α-cristobalite SiO2(101) slab bearing 4.9 single silanols (≡Si-OH) per square nanometer of surface, band of the torsion of OH bonded to Si (mixed with the bend of MoH bonded to two N and O; the highest in wavenumber of 3 such; one mode per cell) at the reacting site after the step O-Mo(NMe2)3* → O-MoH(NMe2)2* + MeN=CH2 (earlier: Mo(NMe2)4 binds at O-H and loses NMe2 as HNMe2), 1.6 nm² cell by rev-vdW-DF2 (remark: not checked against measurements; the product may have lower forms) => out-of-plane IR intensity per cell 8.5 km/mol
β-Si3N4(0001) with NH2 and NH coverages of 6.0 and 6.0 nm⁻², band of the bend of NH bonded to Hf and Si (one mode per cell) at the reacting site after the step N-H* + N-HfCl3* → (N)2HfCl2* + HCl (earlier: HfCl4 binds at N-H and loses Cl as HCl), 1.5 nm² cell by r2SCAN+rVV10 (remark: not checked against measurements; the product may have lower forms) => out-of-plane IR intensity per cell 23 km/mol
amorphous InGaZnO4 surface with 6.9 OH groups per nm², band of the bend of OH bonded to Ga and In (the lower in wavenumber of 2 such; one mode per cell) at the reacting site after the step O-H* + Si(OEt)4 → O-Si(OEt)3* + EtOH, 1.2 nm² cell by rev-vdW-DF2 (remark: not checked against measurements; one small patch, and a learned potential made the glass; the product may have lower forms; less sure, as it couples to atoms that were held) => out-of-plane IR intensity per cell 5.5 km/mol
otherwise H-passivated (110) surface of Si, band of the antisymmetric Si-H stretch of SiH2 bonded to Cl and Si (one mode per cell) at the reacting site after the step SiH2Cl2(g) → SiH2Cl* + Cl* (at two bonded surface atoms (bare Si and bare Si)), 1.3 nm² cell by r2SCAN+rVV10 (remark: not checked against measurements; the product may have lower forms) => out-of-plane IR intensity per cell 0.9 km/mol